Simulation summary

BaAu$_6$Si$_2$ (P4/mmm) was studied in DFT (r2SCAN), where its free-carrier plasma energy without interband screening equals 4.89 eV, its minimum Drude plasma frequency over polarization directions equals 4.34 eV, its lowest bulk plasmon energy equals 18.46 eV, its opaque-surface solar absorptance α$_{sol}$ equals 44 %, its T$_{vis}$ of a 10 nm film equals 34 % and its hyperbolic spectral bandwidth Δ(ħω) equals 0.00 eV.
GaMo$_4$Se$_8$ (Imm2) was studied in DFT (r2SCAN), where its Ga 4s PDOS per atom integrated over occupied states equals 1.1, its Ga 4p PDOS per atom integrated over occupied states equals 1.7, its Mo 4d PDOS per atom integrated over occupied states equals 5.2 and its Se 4p PDOS per atom integrated over occupied states equals 4.3.
C$_{10}$H$_{10}$MnN$_8$O$_6$ (P$\bar{1}$) was studied in hybrid DFT (HSE06), where its calculated VBM–CBM gap equals 4.26 eV.
Nb$_2$V$_2$GeSi (P4mm) was studied in DFT (r2SCAN), where its intraband plasma frequency equals 3.35 eV, its root-mean-square Fermi velocity equals 4.04 ×10⁵ m/s, its figure of merit ρ$_{0λ}$ equals 18.5 ×10⁻¹⁶ Ω m², its lowest plasma frequency ω$_p$ equals 3.16 eV, its largest intraband plasma frequency equals 3.71 eV and its ρ × λ (best axis) equals 15.2 ×10⁻¹⁶ Ω m².